hybrid DFT (HSE06) run on Ca₆Li₂NaN₃Te₃ [C2/m] finished: energy of mixing from LiCa2NTe and NaCa2NTe in the P4/mmm structure = 0.066 meV/atom